Computed values

MEAM (force field) predicts that Co<sub>3</sub>Fe<sub>2</sub>Ni<sub>3</sub> (P4mm, #99) (ε_[110] = -0.75%, uniaxial) has an atomic volume of 11.2 Å³ per atom. RPBE gives LiS<sub>6</sub>Ti<sub>3</sub> (P-3m1, #164) (fixed LiMo<sub>3</sub>S<sub>6</sub> cell) a DOS near E<sub>F</sub> (about ±0.2 eV) of 0.312 states/eV per atom.